Simulation summary

| crystal | case | method | remark | result |
|---|---|---|---|---|
| α-GaN | N(Ga) center, spin-polarized, total moment 0 μB at charge state +2 and 1 μB at charge state +1, not the lowest-energy structure but a metastable one at charge state +1 | r²SCAN + one-dimensional multiphonon theory with HSE06 coupling | other routes probably dominate; such values missed their lab check badly, and real capture can be far faster | electron capture cross section by direct multiphonon emission at room temperature for the defect in charge state +2 1.8e-18 cm² |
| decomposition of adsorbed CH₃C(C)CH to adsorbed CH₃CC and adsorbed CH on the Ru(101̄1) surface | - | optB88-vdW//rev-vdW-DF2 | the same calculation in rev-vdW-DF2 missed its lab check | forward activation barrier from the adsorbed reactant 0.64 eV |
| gas-phase Cl-loss channel [IrHCl₂]⁺ → [IrHCl]⁺ + Cl | - | ωB97M-V//ωB97X-D3(BJ) | not checked against measurements | D(0 K) 3.01 eV |
| ferroelectric orthorhombic HfO₂ | Si(Hf)–C(O) complex, energetically preferred configuration in each charge state | HSE | not checked against measurements | lowest diagonal component of the elastic dipole tensor in its principal axes, for charge state +2 and a Fermi level at the valence band edge (positive if it swells the crystal) -13.7 eV; middle eigenvalue of the elastic dipole tensor, charge state +2, EF at the valence band maximum (positive for lattice expansion) -4.3 eV; maximum eigenvalue of the elastic dipole tensor Pij for q = +2 and EF = E_VBM (positive = expansive) 18.6 eV |
| Mo(HN(CH3)2)(N(CH3)2)2(NH) adsorbed on Mo/N-terminated β-Mo2N(001) | - | rev-vdW-DF2 | - | sum of net atomic Bader charges over the adsorbate -0.66 e; work function shift on adsorption at 1 adsorbate per 1.62 nm² -1.31 eV; upper end of the adsorbate's harmonic vibrational spectrum 3339 cm-1 |
| AlN with 8.33% cation-site B doping in the layered-hexagonal (h-BN-type) phase, layers held planar | Al₄₄B₄N₄₈ SQS supercell, one configuration, coherent with wurtzite (0001) at -2% biaxial strain | DFT-LDA | the same calculation in HSE06 missed its lab check | calculated energy gap (counting any defect levels) 4.03 eV |
| the gas-phase dissociation InMe2(OSiMe3) → InMe2 + OSiMe3 | - | B2GP-PLYP-D3(BJ)//ωB97X-D3(BJ) | not checked against measurements | energy required to break the bond at T = 0 K 4.31 eV |
| sinoite (Si₂ON₂) | Ir(Si) center | DD-RSH-CAM | - | dNN(Ir–N) at q = -4 2.07 Å; Δr(Ir) from the lattice site, q = -4 0.74 Å |
| a-Ga₂O₃ | O atom (bonded to 3 Ga at 1.86 to 1.95 Å) (the 3rd highest in coupling of 3 such), undefected host, quenched structure no. 1 | LAK on r²SCAN geometries | such values missed their lab check; a learned potential made the glass | electric quadrupole coupling constant C_Q of the O-17 nucleus 4.66 MHz |
| amorphous Al₂O₃ surface bearing 7.2 OH groups per nm² | inhibitor layer of 1,2,4-triazole (bound by triazole + OH* → C2H2N3* + H2O), surface cell area 1.11 nm², 0.9 molecules nm⁻² | r²SCAN+rVV10 | one patch of a glass that a learned potential made; sensitive to the site; some protons have moved; the slab has a lower form | E_HOMO − E_vac of the slab -6.55 eV; conduction band minimum of the slab relative to vacuum -1.92 eV |
| clean Si0.5Ge0.5(001)-2×1 | band of the symmetric As-H stretch of AsH2 bonded to Si (one mode per cell) at the reacting site after the step AsH3(g) → AsH2* + H* (at the two atoms of one dimer (bare Si and bare Si)), 2.5 nm² cell | rev-vdW-DF2 | not checked against measurements; the product may have lower forms | infrared intensity I⊥ (per cell, field perpendicular to the surface plane) 0.0 km/mol |
| clean Cu(111) surface | reaction RuO4 → RuO3* + O* at a full inhibitor layer of CF3COOH (bound by CF3COOH → C2O2F3* + ½ H2; 6.1 per nm²), less one molecule per cell,, surface cell area 1.48 nm² | r²SCAN+rVV10 | not checked against measurements; the inhibitors move aside, over an unknown barrier | ETS − E(separated reactants) -2.52 eV; activation barrier relative to the adsorbed state 1.00 eV; transition-state energy difference between the inhibited and uninhibited surfaces (inhibited − uninhibited, each at its best site) 0.29 eV; ΔE_rxn (separated reactants → adsorbed products) -2.88 eV |